{"formula": "W (110), bare", "case": "reaction [I]* + HfCp(NMe2)3 → NMe2* + [I]Hf(C5H5)(NMe2)2 (HfCp(NMe2)3 = (cyclopentadienyl)tris(dimethylamido)hafnium) at a full inhibitor layer of iodoethane (bound by EtI → C2H4* + I* + ½ H2; 2.7 per nm²), 1.48 nm² supercell, gas pressure 10 Pa", "xc": "transition-state theory on rev-vdW-DF2//r2SCAN+rVV10", "remark": "not checked against measurements; with estimated vibrations", "log10 of the rate constant of the reaction from the adsorbed state in s⁻¹ (250 °C)": -8.4}
{"formula": "plasma-free, thermal ALD of NiSi2 on its own Si-terminated (111) face, dosing nickelocene before Si2H6", "case": "doses: 10 Pa for 2 s then 100 Pa for 10 s, with 5 s purges", "xc": "a mean-field microkinetic model on r2SCAN+rVV10//rev-vdW-DF2 (worse than guessing on published processes)", "remark": "this model missed its lab check; growth from the precursor alone may be false; the model has no sink for the precursor's carbon, so any that stays limits growth", "lowest temperature of the ALD window (scanned from 50 to 400 °C) [°C]": 200}
{"formula": "diamond cubic Si", "sg": "Fd-3m", "case": "interstitial Os, charge -1, spin 1/2, about D2d symmetry, nucleus: Si with 4 Si at 2.35 to 2.36 Å, 5.95 Å from the atom with the most spin, mean of 8 alike", "xc": "r2SCAN on HSE06 geometries", "remark": "the isotropic part lacks core polarization", "isotropic ²⁹Si hyperfine coupling a [MHz]": -8.02, "axial ²⁹Si hyperfine coupling b (A∥ = a + 2b) [MHz]": -0.73}
{"formula": "reaction BBr2(SH)(g) + e⁻ → BBr(SH)⁺(g) + Br(g) + 2e⁻", "xc": "PBE0-D3(BJ)//ωB97X-D3(BJ)", "remark": "not checked against measurements", "thermochemical threshold energy at 0 K [eV]": 11.39}
{"formula": "P21/m AuAl(010) with one adsorbed N atom per cell", "case": "160 Å² surface cell, cell with β = 92°", "xc": "PBEsol with spin–orbit coupling + Boltzmann transport", "remark": "the same calculation in r2SCAN missed its lab check on pure metals; includes a change of the whole surface's reconstruction; a wider cell would probably scatter more", "diffuseness 1 - p of electron scattering (share of drift momentum lost, 0 if specular)": 0.487, "added resistivity times thickness per surface of a thick film (averaged over current directions) [μΩ cm nm]": 10.21, "added resistivity times thickness per surface of a thick film (current along [100]) [μΩ cm nm]": 11.67, "added resistivity times thickness per surface of a thick film (current perpendicular to [100]) [μΩ cm nm]": 8.77, "diffuse-scattering cross-section per defect [Å²]": 42.3, "rise in resistivity times thickness over the clean surface's, scaled to one defect per nm² [μΩ cm nm]": 8.86}
{"formula": "entrance-channel complex of the gas-phase Al(CH3)3 + Si(OOH)(OSiH3)3 → Al(OOSi(OSiH3)3)(CH3)2 + CH4 reaction", "case": "singlet; second reactant: a molecular model of a hydroperoxide; surface modeled: silica", "xc": "ωB97X-D3(BJ)", "H-C distance (bond that the reaction forms) [Å]": 2.09, "H-C Mayer bond order (bond that the reaction forms)": 0.07}
{"formula": "HF pathway for Si–O cleavage of the SiO_xN_y model cluster Si(NHSiH3)2(OH)-OSiH3 in water", "case": "explicit solvation by 3 further H2O, 1 mol dm⁻³ etchant, by an associative mechanism", "xc": "ωB97M-V/SMD//B3LYP-D4", "remark": "this method missed its lab check; the change with temperature is unreliable", "Gibbs energy barrier at 80 °C (largest rise from the reactants or any minimum reached first) [kJ/mol]": 64.0, "log10 of the Eyring rate per bond in s⁻¹ (80 °C, 1 mol/L of etchant)": 3.4}
{"formula": "activated complex of the bimolecular gas-phase abstraction in which ScCl3 and CH3 react to form ScCl2 and CH3Cl", "case": "reaction path with 2S+1 = 2", "xc": "ωB97X-D3(BJ)", "magnitude of the imaginary frequency [cm-1]": 618, "Sc-C distance (additional bond between the two reactants) [Å]": 3.85, "Sc-C Mayer bond order (additional bond between the two reactants)": 0.20, "total Hirshfeld charge on the first reactant's atoms [e]": -0.09, "net spin population on the first reactant's atoms": 0.57}